Calculated properties

## GaB2NSb2 (P3m1)
r2SCAN results
elastic constant C33: 254.9 GPa
elastic constant C44: 61.22 GPa
Poisson's ratio (Hill average): 0.214
longitudinal speed of sound in a polycrystal: 5.826 km/s
transverse speed of sound in a polycrystal: 3.514 km/s
elastic Debye temperature: 456.9 K

## C22H18B2 (P21/c), under an applied pressure of 8 GPa
r2SCAN+D4 results
mean electron effective mass: 1.25 electron masses

## CdAsP (C2)
BEEF-vdW results
remark: doubtful
hole mass (harmonic mean over directions): 0.707 m_e

## AlGaSbAs (Pmm2)
HSE06 results
computed smallest direct gap: 1.007 eV
median energy of the optical transitions: 4.328 eV

## Ga2ZnSiO6 (P-6m2), under an applied pressure of 2 GPa
HSE06 results
computed band gap: 0.32 eV

## Al2Ga2BP5 (R3m)
HLE17 results
hole mass (harmonic mean over directions): 0.311 m_e

## GeCl2Br2 (C2/c), at 3 GPa
HSE06+D3 results
computed band gap: 4.53 eV

## C8H9NSe (P-1)
HSEsol results
remark: doubtful
hole mass (harmonic mean over directions): 1.511 m_e

## ZrPb2O2Se2 (I4/mmm)
LDA results
formation energy: -1.75 eV per atom

## VW2Se4Te2 (P3m1), -3% equibiaxial strain in (0001)
HSE06+D3(BJ) results
density of states within about 0.2 eV of the Fermi level: 0.145 states/eV per atom
spin polarisation near the Fermi level: -30.19 %
largest spin moment on one atom: 1.454 μB

## HgSrBa2O4 (P2/m)
PBEsol results
volume: 18.8 Å³ per atom

## NbCsS3 (Amm2)
r2SCAN results
remark: doubtful: it relaxed to a cell whose proportions differ from the given one's by over 8%
formation energy: -1.29 eV per atom

## Ni3Pt2Co2 (C2/m)
PET-OMat-S (machine-learned potential) results
volume: 12.3 Å³ per atom

## Y3Pd2Cd4 (C2/m)
PET-OMAD-S (machine-learned potential) results
volume: 22.0 Å³ per atom

## Sn2Ta (Fddd)
r2SCAN+D3(BJ)-ATM results
density of states within about 0.4 eV of the Fermi level: 0.469 states/eV per atom

## CoPd2Hf (P4/mmm)
MS2 results
formation energy: -0.64 eV per atom